With DFT (r2SCAN), we obtain for a Ga atom (bonded to 4 O; 3.55 Å from the defect) at an O vacancy (charge 0; the missing O was bonded to 2 In and 2 Zn; nearest metals Zn at 1.5 Å, Zn at 1.9 Å, In at 1.9 Å, In at 2.4 Å and Ga at 3.5 Å) in amorphous InGaZnO$_{4}$ quenched at 270 K/ps (remark: not checked against measurements; a learned potential made the glass; with the core hole its sign may differ) an initial-state chemical shift of the Ga 1s binding energy from its mean in the defect-free film of -0.01 eV and an initial-state gallium 1s core-electron binding energy minus that of the same atom without the defect of 0.13 eV.